PET-OMAD-S (machine-learned potential) run on AuSi₂Y₂ (P4/mbm) finished: formation energy = -0.89 eV per atom